crystal  case  theory  remark  result
β-Si3N4 (0001) surface without adsorbates  C atom (in C2H7Si; bonded to 3 H and Si; one of 2 alike) of reacted SiHMe3 (split into C2H7Si (on N and Si) and CH3 (on Si)), adsorbed at a surface density of 0.67 × 10¹⁴ per cm²  r²SCAN+rVV10  the surface is metastable, as it has a lower form; other products may be lower  shortest bond length C-H 1.09 Å; longest bond length C-H 1.10 Å; bond length C-Si 1.84 Å; height above the adsorbate-free surface's top heavy atom 2.0 Å
bare Mo(110)  C atom (bonded to 3 H and C; one of 6 alike) of intact adsorbed W(NtBu)2(NMe2)2, coverage 0.65 per nm²  r²SCAN+rVV10  partly dissociated, with a bond stretched by over 18%; at best metastable, as a reacted form is lower  shortest bond length C-H 1.09 Å; longest bond length C-H 1.11 Å; bond length C-C 1.54 Å; height above the adsorbate-free surface's top heavy atom 3.1 Å
bare anatase TiO2(101)  C atom (in C4H12HfN2; bonded to 3 H and N; one of 4 alike) of the adsorbed product of the step Hf(NMe2)3* → Hf(NMe2)2* + NMe2* (earlier: Hf(NMe2)4 dissociates at its bond to NMe2), coverage 0.86 per nm²  r²SCAN+rVV10  the product may have lower forms  shortest bond length C-H 1.09 Å; longest bond length C-H 1.10 Å; bond length C-N 1.46 Å; height above the adsorbate-free surface's top heavy atom 1.8 Å
unfunctionalized (10-10) face of ZnO in the wurtzite structure  C atom (in C3H9Si; bonded to 3 H and Si; C-Si 1.88 Å) of reacted SiMe3Cl (split into C3H9Si (on O) and Cl (on Zn)), adsorbed at a surface density of 0.75 × 10¹⁴ per cm²  r²SCAN+rVV10  other products may be lower  shortest bond length C-H 1.09 Å; longest bond length C-H 1.10 Å; height above the adsorbate-free surface's top heavy atom 2.0 Å
clean Ru(0001) surface  C atom (bonded to 3 H and C; one of 8 alike) of intact adsorbed Hf(NEt2)4, adsorbed at a surface density of 0.63 × 10¹⁴ per cm²  r²SCAN+rVV10  -  shortest bond length C-H 1.09 Å; longest bond length C-H 1.10 Å; bond length C-C 1.51 Å; height above the adsorbate-free surface's top heavy atom 3.1 Å
amorphous Ta2O5 with a surface OH density of 4.7 nm⁻²  C atom (in C4H10Al; bonded to 3 H and C; C-C 1.53 Å) of the adsorbed product of the step O-H* + AlEt3 → O-AlEt2* + C2H6, adsorbed at a surface density of 0.79 × 10¹⁴ per cm²  r²SCAN+rVV10  one small patch, and a learned potential made the glass; the surface is metastable, as it has a lower form; the product may have lower forms  shortest bond length C-H 1.09 Å; longest bond length C-H 1.10 Å; height above the adsorbate-free surface's top heavy atom 0.5 Å
hydroxylated (0001)-oriented α-Al2O3 slab with 5.1 singly coordinated and 5.1 bridging OH groups per nm²  C atom (in C4H13N2Si; bonded to 3 H and N; one of 4 alike) of the adsorbed product of the step O-H* + SiH(NMe2)3 → O-SiH(NMe2)2* + HNMe2, adsorbed at a surface density of 0.73 × 10¹⁴ per cm²  r²SCAN+rVV10  the product may have lower forms  shortest bond length C-H 1.09 Å; longest bond length C-H 1.10 Å; bond length C-N 1.48 Å; height above the adsorbate-free surface's top heavy atom 1.3 Å